DFT results

Task: estimate the RPBE//rev-vdW-DF2 result for the reaction MoCp2(NH)* → MoCp2* + NH* on Mo/N-terminated β-Mo2N(001) (remark: this method puts whole depositions too far uphill; the program warned about an electronic state).
Answer: ΔE_rxn (species adsorbed separately) -0.32 eV

Task: estimate the RPBE//rev-vdW-DF2 result for CHNH* → CH* + NH* on N/Ti-terminated TiN(100) (remark: not checked against measurements).
Answer: ΔE_rxn (species adsorbed separately) 1.18 eV

Task: estimate the r2SCAN+rVV10//rev-vdW-DF2 result for OBO(ads) → BO(ads) + O(ads) on the Mo(321) surface (remark: not checked against measurements).
Answer: ΔE_rxn (species adsorbed separately) -0.21 eV

Task: estimate the r2SCAN+rVV10//rev-vdW-DF2 result for the reaction CHNH* → CH* + NH* on Si-terminated C54-TiSi2(111) (remark: not checked against measurements).
Answer: ΔE_rxn (species adsorbed separately) -0.41 eV

Q: What does HSE06-D3(BJ)//r2SCAN+rVV10 give for the reaction AsH2* → AsH* + H* (decomposition of an adsorbed fragment; the group's H moves to a surface Si atom that is two bonds from its site, and its As atom bonds to a surface Si atom that is two bonds from its site) at the two atoms of one dimer (Si-AsH2 and Si-H) on Si(001)-(2×1), bare except at the reaction site (cell cross-section 2.36 nm² parallel to the surface) (remark: not checked against measurements; a bare dimer is flat rather than buckled in some state; its electronic state is in doubt)?
A: The reaction energy is -0.58 eV.

Q: What does rev-vdW-DF2//r2SCAN+rVV10 give for the etch step *Ir + *F → IrF(g) (the Ir is an adatom, and takes F from the terrace) on Ir(111) with its terrace covered by 1.0 F per nm² (simulation cell with a 1.02 nm² cross-section parallel to the surface) (remark: not checked against measurements; another form of the site takes a further ligand with no barrier; its electronic state is in doubt; the open-shell product is less sure)?
A: The ΔEr for forming the separated products is 4.82 eV.

Task: estimate the r2SCAN on r2SCAN+rVV10 geometries result for the reaction Si-N + H2 → Si-H + H-N of one molecule with one Si-N bond in amorphous SiBCN containing 8 atomic percent hydrogen (modeled as Si28B24N54C8H10) (attack at the Si of one SiN4 unit, on a typical 1.74 Å bond whose leaving N is linked to 1 B and 2 Si at 116° and 121° to it) (remark: the same calculation in r2SCAN+rVV10 missed its lab check on reaction energies; the glass is a bond-switching model; other bonds change too; this glass's gap and easiest reactions may be those of defects; the attacked bond doesn't fully break).
Answer: ΔE_rxn (vs. free molecule + empty glass, negative = favourable) 1.62 eV

Q: What does rev-vdW-DF2//r2SCAN+rVV10 give for the reaction MoO2Cl2 → MoO2Cl2* (in which the surface's O-Si bond parts) at a full inhibitor layer of (dimethylamino)trimethylsilane (bound by SiMe3(NMe2) → SiC3H9* + C2H6N*; 0.7 per nm²) on dried a-SiO2 substrate with strained Si exposed at the surface and free OH at 1.4 groups/nm² (cell footprint 1.45 nm²) (remark: not checked against measurements; one patch of a glass that a learned potential made; the slab has a lower form)?
A: The energy change of reaction from isolated reactants to adsorbed products is -1.37 eV.

Q: What does RPBE//rev-vdW-DF2 give for the elementary step Al(C2H5)2* + RhCl3* → Al(C2H5)2Cl* + RhCl2* on Al/Rh-terminated RhAl(110) (remark: this method puts whole depositions too far uphill)?
A: The ΔE_rxn (species adsorbed separately) is -1.06 eV.

Task: estimate the r2SCAN+rVV10 result for the reaction SiMe3(NEt2) → SiMe3* + NEt2* (SiMe3(NEt2) = (diethylamino)trimethylsilane) on bare Ru(0001) (1.01 nm² cell) (remark: not checked against measurements).
Answer: energy change of reaction from isolated reactants to adsorbed products -2.29 eV

Q: What does r2SCAN+rVV10//rev-vdW-DF2 give for the reaction cyclo[C(CH2CH3)CH2CH2CHCH]* → EtCpH* + H* on Si-terminated CoSi2(111) (EtCpH: 1-ethylcyclopentadiene) (remark: not checked against measurements)?
A: The ΔE_rxn (species adsorbed separately) is -0.07 eV.

Task: estimate the optB88-vdW//rev-vdW-DF2 result for the reaction TaCp(CO)* → Ta(CO)* + (Cp)* on N-terminated ε-TaN(10-11) (remark: this method puts whole depositions too far uphill).
Answer: ΔE_rxn (species adsorbed separately) 1.37 eV